Calculated properties

## TaO2(ClO2) [P21]
DFT (PBEsol) results
volume per atom: 15 A^3/atom

## H2Lu3Si4 [#189]
DFT (r2SCAN) results
volume per atom: 16 A^3/atom

## Br6Cl2Li6Mg [#225]
DFT (r2SCAN) results
volume per atom: 21 A^3/atom

## O3Ti2Zr [#189]
r²SCAN+rVV10 results
volume per atom: 11 A^3/atom

## ScSbSi2Te6 [R3]
optB86b-vdW results
volume per atom: 31 A^3/atom

## BGe3Nb2Zr3 [#63]
DFT (r2SCAN) results
volume per atom: 17 A^3/atom

## Ni2PSn [#62]
DFT (r2SCAN) results
volume per atom: 14 A^3/atom

## HgS2Ta [#26]
rev-vdW-DF2 results
volume per atom: 22 A^3/atom